Computed values

chd adsorbed on Ru(0001) precovered with 11.8 H per nm², 1.02 nm² cell, chd: 1,3-cyclohexadiene by r2SCAN+rVV10//rev-vdW-DF2 (remark: the same calculation in rev-vdW-DF2 missed its lab check on clean surfaces) => adsorption energy (negative if bound) -2.04 eV, change in adsorption energy from the clean surface (positive if weaker) 0.85 eV
ring-closed C(CHCH3)CHCHCHCH adsorbed on the aluminum-terminated (100) face of NiAl by optB88-vdW//rev-vdW-DF2 (remark: the same calculation in rev-vdW-DF2 missed its lab check) => adsorption energy (negative if bound) -3.36 eV, formation energy (against CH4(g) and H2(g)) 4.85 eV
Ir(MeCp)(cod) adsorbed on Ir(100), cod: 1,5-cyclooctadiene by r2SCAN+rVV10//rev-vdW-DF2 (remark: the same calculation in rev-vdW-DF2 missed its lab check) => adsorption energy (negative if bound) -2.11 eV, formation energy (against Ir(s), CH4(g) and H2(g)) 14.48 eV
Ni(PF3)4 adsorbed on Al-terminated Ni2Al3(10-11) by optB88-vdW//rev-vdW-DF2 (remark: the same calculation in rev-vdW-DF2 missed its lab check) => adsorption energy (negative if bound) -0.68 eV, formation energy (against Ni(s), HF(g), PH3(g) and H2(g)) -8.73 eV
CoCp(CO)2 adsorbed on Ge(100)-(2×1), with one OH and one H on each dimer, and every OH on the same side of the row, molecular adsorbate, areal density 0.78 nm⁻² by rev-vdW-DF2//r2SCAN+rVV10 (remark: not checked against measurements; at best metastable, as a reacted form is lower in r2SCAN+rVV10) => adsorption energy (negative if bound) -0.58 eV
O3 adsorbed at a fluorinated α-Al2O3(1-102) surface carrying 8.2 singly coordinated and 8.2 bridging F atoms per nm², molecular adsorbate, areal density 0.82 nm⁻² by rev-vdW-DF2//r2SCAN+rVV10 (remark: not checked against measurements; the surface is metastable, as it has a lower form; a bond of the surface opens) => adsorption energy (negative if bound) -0.76 eV
iPrOH adsorbed on GaN(0001), with OH on three in four of the top Ga atoms and H2O on the rest, molecular adsorbate, areal density 0.95 nm⁻² by ωB97M-V//r2SCAN+rVV10 (remark: not checked against measurements; the slab has an unscreened polarization field; the surface is metastable, as it has a lower form) => adsorption energy (negative if bound) -0.82 eV
O2 adsorbed on GaAs(110) with one OH on each top Ga and one H on each top As, molecular adsorbate, areal density 0.74 nm⁻² by ωB97M-V//r2SCAN+rVV10 (remark: not checked against measurements; the surface is metastable, as it has a lower form; a bond of the surface opens) => adsorption energy (negative if bound) -0.69 eV
SiHCl3 adsorbed on Si-terminated TaSi2(10-12) precovered with 3.9 N(CH3)2 per nm², 1.53 nm² cell by optB88-vdW//rev-vdW-DF2 (remark: the same calculation in rev-vdW-DF2 missed its lab check on clean surfaces) => adsorption energy (negative if bound) -0.48 eV
SiHI3 on the Mo/Si-terminated (110) surface of tetragonal MoSi2 by r2SCAN+rVV10//rev-vdW-DF2 (remark: the same calculation in rev-vdW-DF2 missed its lab check; some starts fell apart, so it may be short-lived) => adsorption energy (negative if bound) -2.99 eV, formation energy (against HI(g), SiH4(g) and H2(g)) -5.09 eV
Hf(NMe2)4 adsorbed on AlN(10-10), with one OH on each top Al and one H on each top N, molecular adsorbate, areal density 1.08 nm⁻² by RPBE-D3//r2SCAN+rVV10 (remark: not checked against measurements; the surface is metastable, as it has a lower form; at best metastable, as a reacted form is lower in r2SCAN+rVV10) => adsorption energy (negative if bound) -1.15 eV
acetic acid adsorbed on bare rutile GeO2(110), molecular adsorbate, areal density 0.93 nm⁻² by rev-vdW-DF2//r2SCAN+rVV10 (remark: depends on the slab's thickness; at best metastable, as a reacted form is lower in r2SCAN+rVV10) => adsorption energy (negative if bound) -1.31 eV
hexafluoroacetylacetone (enol) adsorbed on a free monolayer of WS2, molecular adsorbate, areal density 0.72 nm⁻² by RPBE-D3//r2SCAN+rVV10 (remark: not checked against measurements) => adsorption energy (negative if bound) -0.47 eV
AlH(CH3)2/CoAl(110) adsorption system (Al/Co-terminated, 6.6 CO/nm² preadsorbed), surface cell area 0.91 nm² by RPBE//rev-vdW-DF2 (remark: the same calculation in rev-vdW-DF2 missed its lab check on clean surfaces) => adsorption energy (negative if bound) -0.67 eV
SiHMe3 adsorbed on fluorinated anatase TiO2(101), with 5.2 terminal F and 5.2 bridging F per nm², molecular adsorbate, areal density 0.86 nm⁻² by r2SCAN+rVV10 (remark: not checked against measurements; at best metastable, as a reacted form is lower in r2SCAN+rVV10) => adsorption energy (negative if bound) -0.38 eV
SiH3N(CH3)2 adsorbed on Si-terminated C54-TiSi2(111) precovered with 3.9 (Cp) per nm², surface cell area 1.82 nm² by optB88-vdW//rev-vdW-DF2 (remark: the same calculation in rev-vdW-DF2 missed its lab check on clean surfaces; it may split as it lands; the layer has a lower arrangement that the search missed) => adsorption energy (negative if bound) -0.55 eV
N2 adsorbed on the Si/Ti termination of Ti5Si3(0001) by r2SCAN+rVV10//rev-vdW-DF2 (remark: the same calculation in rev-vdW-DF2 missed its lab check; run without spin, with rev-vdW-DF2's change with spin added; the program warned about an electronic state) => adsorption energy (negative if bound) -2.58 eV, formation energy (against NH3(g) and H2(g)) -0.59 eV
AlCl3/Al-terminated RuAl(100) with an Cl precoverage of 5.6 nm⁻², surface cell area 1.07 nm² by r2SCAN+rVV10//rev-vdW-DF2 (remark: the same calculation in rev-vdW-DF2 missed its lab check on clean surfaces; the search may have missed a lower arrangement of the layer) => adsorption energy (negative if bound) -2.27 eV, change in adsorption energy from the clean surface (positive if weaker) 0.39 eV
SiHCl3 adsorbed on Si-terminated NbSi2(10-12) precovered with 3.9 N(CH3)2 per nm², 1.53 nm² cell by optB88-vdW//rev-vdW-DF2 (remark: the same calculation in rev-vdW-DF2 missed its lab check on clean surfaces) => adsorption energy (negative if bound) -0.55 eV
InMe3 adsorbed on fluorinated bixbyite Y2O3(111), with 9.3 F per nm², molecular adsorbate, areal density 0.52 nm⁻² by r2SCAN+rVV10 (remark: not checked against measurements; one of several forms of this termination) => adsorption energy (negative if bound) -1.41 eV
MoCl4 on Mo(110) with 10.7 preadsorbed CO per nm², surface cell area 1.12 nm² by r2SCAN+rVV10//rev-vdW-DF2 (remark: the same calculation in rev-vdW-DF2 missed its lab check on clean surfaces; it may split as it lands; a ligand has nearly left the adsorbed molecule) => adsorption energy (negative if bound) -1.03 eV
O2 adsorbed on zinc-blende ZnS(110), with one H2S for each top Zn, a third of them split into SH and H, coverage 0.82 per nm², intact by ωB97M-V//r2SCAN+rVV10 (remark: not checked against measurements; at best metastable, as a reacted form is lower in r2SCAN+rVV10) => adsorption energy (negative if bound) -0.14 eV
W(CH3)6 on silicon-terminated tetragonal WSi2(112) with a pre-existing N(CH3)2 coverage of 3.2 per nm², surface cell area 1.24 nm² by optB88-vdW//rev-vdW-DF2 (remark: the same calculation in rev-vdW-DF2 missed its lab check on clean surfaces) => adsorption energy (negative if bound) -0.83 eV, change in adsorption energy from the clean surface (positive if weaker) -0.09 eV
HBr/Al-terminated Al3Ti(110) with an Br precoverage of 8.6 nm⁻², surface cell area 1.4 nm² by r2SCAN+rVV10//rev-vdW-DF2 (remark: the same calculation in rev-vdW-DF2 missed its lab check on clean surfaces; the surface itself rearranges; the layer rearranges into a lower form than its reference; the layer has a lower arrangement that the search missed; may include a further rebuilding of the surface) => adsorption energy (negative if bound) -0.26 eV, change in adsorption energy from the clean surface (positive if weaker) 0.00 eV